DFT results

Compound & Symmetry & Case & Functional & Remark & Result & lab value \\
\hline
Li5ReO6 & C2/m & W on Re's site & r2SCAN with HSE06 band edges & - & ε(+3/+2) − E_v 0.49 eV; E_c − ε(+3/+2) 3.11 eV & - \\
Ta2V0.75Mg0.25O6 & P4_2/mnm & random mixed crystal & r2SCAN+U & - & mean absolute spin magnetic moment within V atomic spheres 2.14 Bohr magnetons & - \\
Rb3TiF7 & P4/mbm & (110) face, outermost layer half a plane of Rb2F2, subsurface Rb, from the bulk band edges & HSE06 hybrid DFT & - & VBM depth below vacuum 7.2 eV & - \\
delafossite AgInO2 & R-3m & - & r2SCAN with HSE06 band edges & - & p-type doping limit above the VBM -0.32 eV; n-type doping limit below the CBM -0.77 eV & - \\
B-type dysprosium sesquioxide & - & substitutional sulfur on the oxygen site, crystallographic site 2a located at 0, 0, 0 & r2SCAN with HSE06 band edges & further charges may be stable & emission bandwidth at 300 K for electron capture by a center of charge +1 0.46 eV & - \\
wurtzite aluminium nitride & P6_3mc & nitrogen-on-aluminum antisite defect & r2SCAN with HSE06 band edges & further charges may be stable & ε(-1/-3) − E_v 3.78 eV; E_c − ε(-1/-3) 1.82 eV; ε(-3/-4) − E_v 5.32 eV; E_c − ε(-3/-4) 0.28 eV & - \\
zincite (zinc monoxide) & - & substitutional gold on the zinc site & r2SCAN with HSE06 band edges & - & ε(+1/0) − E_v 0.83 eV; E_c − ε(+1/0) 1.70 eV; ε(0/-1) − E_v 1.65 eV; E_c − ε(0/-1) 0.88 eV & ZnO (P63mc): defect level above the valence band 450 meV (for Au, acceptor, on Zn site), defect level above the valence band 0.45 eV (for Au, acceptor, photoluminescence) \\
CuCd2(PO4)2 & P-1 & (001) surface, ending in O over O and Cd & r2SCAN meta-GGA & - & energy of the lowest unoccupied surface state below the CBM 0.12 eV; directionally averaged tensile surface stress 0.7 N/m & - \\
MgH2Se2O8 & P2_1/c & (010) face, outermost layer half a plane of O, subsurface Se, O, half a plane of O, O, H, Mg, H, O, 2 O, O, Se, Se, O, 2 O and O, from the bulk band edges & HSE06 hybrid DFT & - & VBM depth below vacuum 11.1 eV & - \\
K2ZrSi3O9 & P63/m & N on O's site, site 6h at 0.48 0.39 0.25 & r2SCAN with HSE06 band edges & further charges may be stable & emission bandwidth at 300 K for electron capture by a center of charge 0 0.85 eV & - \\
zinc-blende beryllium monosulfide & F-43m & hydrogen interstitial & r2SCAN with HSE06 band edges & - & ε(+1/-1) − E_v 2.42 eV; E_c − ε(+1/-1) 1.67 eV & - \\
zinc-blende gallium monoarsenide & F-43m & substitutional oxygen on the arsenic site & r2SCAN meta-GGA & the host may rearrange around O_As(-1) & metastable ε(0/-1) − E_v 0.70 eV & - \\